First-principles data

- orthorhombic ZrOs2Si2 (Pbcm, #57): r2SCAN E_f -0.65 eV per atom
- tetragonal MgTiON (P4/nmm, #129): r2SCAN net magnetization 0.00 μB per atom
- LuSc(BO3)2 (R-3): r2SCAN cell volume per atom 10.6 Å³/atom
- orthorhombic Cu3VSe2S2 (Cmm2, #35): the study of doping limits (r2SCAN, against HSE06's band edges) VBM-referenced Fermi energy at the hole-doping limit -0.60 eV, upper limit of the Fermi level under n-type doping, measured down from the CBM -0.01 eV